Computed values

AcCl₄Cu (space group I4₁/a) | r2SCAN+rVV10 | magnetic moment 0.00 μB/atom